Q: What does HSE06 hybrid DFT give for V2MoAu (P4/nmm)?
A: The DOS within ~0.2 eV of E_F is 0.560 states/eV per atom.

Q: What does r2SCAN meta-GGA give for orthorhombic Al5P3Se3 (Pmm2, No. 25)?
A: The ΔE_f is -0.86 eV/atom.

Task: estimate the PET-OMAD-S (machine-learned potential) result for rhombohedral LaScPS (R3m, No. 160).
Answer: bulk modulus B_0 90 GPa

Q: What does BLYP give for orthorhombic BaAg2VS4 (I222, No. 23)?
A: The mean atomic volume is 26.4 A^3/atom.

Task: estimate the HSE06 hybrid DFT result for Be2Cd2Se3S (Cm) (remark: doubtful: it includes the strain energy of another functional's geometry).
Answer: ΔE_f -0.81 eV/atom

Task: estimate the HSE06 hybrid DFT result for orthorhombic Y2ScInN4 (Pmmm, No. 47) (under 10 GPa).
Answer: theoretical smallest valence-to-conduction band gap at the same k-point 1.768 eV

Task: estimate the HISS result for monoclinic PbZn3TeSe3 (Pm, No. 6).
Answer: bulk modulus B_0 45 GPa

Q: What does HSE06 hybrid DFT give for trigonal Ga2AlAs3 (P3m1, No. 156) (biaxial ε_∥ = +1.2%, (0001) plane)?
A: The unit-cell parameter a is 4.057 Å, the c lattice constant is 19.70 Å, the theoretical density is 4.627 g cm⁻³, the average nearest-neighbor distance is 2.474 Å, the shortest bond length from Al to its first coordination sphere is 2.474 Å and the longest Al–neighbour distance in the first coordination sphere is 2.474 Å.

Q: What does r2SCAN meta-GGA give for orthorhombic ZrHfNiSi3 (Amm2, No. 38) (using the ZrTiNiSi3 cell parameters)?
A: The DOS within ~0.2 eV of E_F is 0.547 states/eV per atom.

Q: What does HSE06 hybrid DFT give for hexagonal BaAuSn (P63/mmc, No. 194) (biaxial ε_∥ = +1.5%, (11-20) plane) (remark: without LO-TO splitting)?
A: The highest Γ-point phonon frequency is 149 cm^-1.

Task: estimate the rev-vdW-DF2 result for rhombohedral Y2Sc2InN5 (R3m, No. 160) (remark: doubtful: it includes the strain energy of another functional's geometry).
Answer: ΔE_f -1.60 eV/atom

Task: estimate the M05-2X result for rhombohedral GaAl2BP4 (R3m, No. 160) (biaxial ε_∥ = -1.2%, (0001) plane).
Answer: theoretical band gap 3.77 eV

Q: What does SevenNet-l3i5 (machine-learned potential) give for tetragonal Fe4RuIrAl6 (I4/mmm, No. 139)?
A: The θ_D from the mean sound velocity is 517.4 K.

Q: What does EAM (force field) give for tetragonal Zr4CoPd (P4/mmm, No. 123)?
A: The mean atomic volume is 19.6 A^3/atom.

Task: estimate the r2SCAN meta-GGA result for trigonal Ag2SnF6 (P-31m, No. 162) (remark: without LO-TO splitting).
Answer: highest Γ-point phonon frequency 563 cm^-1

Task: estimate the HSE06 hybrid DFT result for MgV2O6 (C2/m) (+1.6% biaxial strain in the (001) plane) (remark: doubtful: this method may have relaxed the cell to another structure than the given one).
Answer: theoretical band gap 4.14 eV